DFT results

Task: estimate the r2SCAN+rVV10 with HSE06 band edges result for SiO$_2$(100) [P4$_1$2$_1$2] on LiF(100).
Answer: valence band offset E$_v$(SiO$_2$) − E$_v$(LiF) 1.65 eV and conduction band offset E$_c$(SiO$_2$) − E$_c$(LiF) -2.65 eV

Task: estimate the r2SCAN+rVV10 with HSE06 band edges result for Pnma BaBr2(001) on P63/m AcBr3(10-10).
Answer: valence band offset E$_v$(BaBr$_2$) − E$_v$(AcBr$_3$) 0.593 eV and conduction band offset E$_c$(BaBr$_2$) − E$_c$(AcBr$_3$) 0.856 eV

Task: estimate the r2SCAN+rVV10 with HSE06 band edges result for trigonal SiO$_2$(01-11) on InP(110).
Answer: valence band offset E$_v$(SiO$_2$) − E$_v$(InP) -3.42 eV and conduction band offset E$_c$(SiO$_2$) − E$_c$(InP) 3.07 eV

Task: estimate the r2SCAN+rVV10 with HSE06 band edges result for P42/mnm ZnF2(110) on P63mc CdS(10-10).
Answer: valence band offset E$_v$(ZnF$_2$) − E$_v$(CdS) -2.62 eV and conduction band offset E$_c$(ZnF$_2$) − E$_c$(CdS) 1.35 eV

Q: What does r2SCAN+rVV10 with HSE06 band edges give for Ca$_3$PN(110) on Si$_2$CN$_4$(100)?
A: The valence band offset E$_v$(Ca$_3$PN) − E$_v$(Si$_2$CN$_4$) is 2.89 eV and the conduction band offset E$_c$(Ca$_3$PN) − E$_c$(Si$_2$CN$_4$) is -1.26 eV.

Q: What does r2SCAN+rVV10 with HSE06 band edges give for NaF(100) on SrO$_2$(001)?
A: The valence band offset E$_v$(NaF) − E$_v$(SrO$_2$) is -2.78 eV and the conduction band offset E$_c$(NaF) − E$_c$(SrO$_2$) is 1.35 eV.

Task: estimate the r2SCAN+rVV10 with HSE06 band edges result for GaSb(110) on Ba$_4$Ta$_2$O$_9$(10-10).
Answer: valence band offset E$_v$(GaSb) − E$_v$(Ba$_4$Ta$_2$O$_9$) 2.53 eV and conduction band offset E$_c$(GaSb) − E$_c$(Ba$_4$Ta$_2$O$_9$) -2.46 eV

Q: What does r2SCAN+rVV10 with HSE06 band edges give for NaCl(100) on MgAl$_2$O$_4$(110), lattice match 2?
A: The valence band offset E$_v$(NaCl) − E$_v$(MgAl$_2$O$_4$) is -0.250 eV and the conduction band offset E$_c$(NaCl) − E$_c$(MgAl$_2$O$_4$) is -0.835 eV.